Computed values

crystal	system	method	shortest Al-Mo distance [Å]	Bader charge of the Al solute [e]	expansion normal to the boundary, relative to the clean one [Å]
bcc-Mo Σ19 (116)[1-10] symmetric tilt grain boundary containing Al	substitutional at Mo site, 3.27 solute atoms/nm²	DFT-r2SCAN	2.55	1.28	-0.20